Simulation summary

At the r²SCAN+SOC level, CaAuZn2Sn (I4mm) shows a N(E) within ~0.2 eV of EF of 0.397 states/eV per atom.
According to MVS, monoclinic PdNiSi2 (Cm, no. 8) has a N(E) within ~0.2 eV of EF of 0.424 states/eV per atom and an average vF of 5.686 10⁵ m/s.
According to PBEsol, Sb4GaPAs4 (R3m) (on the lattice of In4GaPAs4) has a N(E) within ~0.2 eV of EF of 0.494 states/eV per atom.
According to HSE06, tetragonal Ca2Sb (P4/nmm, no. 129) has a N(E) within ~0.2 eV of EF of 0.812 states/eV per atom.
At the LDA level, orthorhombic RuB2 (Pmmn, no. 59) ((010) biaxial strain, ε = +1%) shows a N(E) within ~0.2 eV of EF of 0.229 states/eV per atom.
At the HSE12s level, tetragonal MgNi2Al (P4/mmm, no. 123) (ε_[110] = +2.25%, uniaxial) shows a N(E) within ~0.2 eV of EF of 0.377 states/eV per atom, an average vF of 7.017 10⁵ m/s, an energy relative to the unstrained structure of 3.572 meV per atom and a uniaxial stress (tension positive) of 3.198 GPa.
According to PBEsol, cubic TaAlRu4 (F-43m, no. 216) has a N(E) within ~0.2 eV of EF of 1.095 states/eV per atom, a Hill shear modulus of 56.83 GPa, a Young's modulus (Voigt–Reuss–Hill average) of 159.0 GPa, a C11 of 307.1 GPa, a C12 of 239.0 GPa and a C44 of 80.10 GPa.
According to AM05, tetragonal Nb2Co (I4/mcm, no. 140) has a N(E) within ~0.2 eV of EF of 0.897 states/eV per atom.
At the PBEsol level, hexagonal NbGe (P63/mmc, no. 194) (using the HfGe cell parameters) shows a N(E) within ~0.2 eV of EF of 1.017 states/eV per atom, an average vF of 4.068 10⁵ m/s, a free-carrier plasma energy averaged over all directions of 5.383 eV, an intraband plasma frequency ωp (E ∥ ab) of 4.922 eV, an intraband plasma frequency ωp (E ∥ c) of 6.202 eV and a product of resistivity and electron mean free path, averaged over directions of 8.070 10⁻¹⁶ Ω m².
According to MS-B86bl, orthorhombic ZrMo3CN (Imm2, no. 44) has a N(E) within ~0.2 eV of EF of 0.491 states/eV per atom.
According to PBEsol, tetragonal BaEu4Li (P4/mmm, no. 123) has a N(E) within ~0.2 eV of EF of 1.701 states/eV per atom, a spin polarisation in the vicinity of the Fermi level of 43.95 %, a Hill shear modulus of 9.88 GPa, a Young's modulus (Voigt–Reuss–Hill average) of 24.07 GPa, a C11 of 27.81 GPa and a C12 of 3.07 GPa.
According to AM05, tetragonal SrAgCuGe2 (I-4m2, no. 119) has a N(E) within ~0.2 eV of EF of 0.317 states/eV per atom.